Computed values

| Crystal | Case | Theory | Remark | Barrier to hop into a neighbouring Ta vacancy [eV] | Activation energy of the vacancy hop relative to Ta's own (barrier difference less binding) [eV] |
|---|---|---|---|---|---|
| In atom occupying an Ta site in amorphous TaB2 | mean across local environments, one per site | RPBE on r2SCAN geometries | not checked against measurements; a learned potential made the glass; some hops end in hardly any well; only 2 sites gave a value; sites were chosen for an easy hop of the host's atom | 0.66 | -1.85 |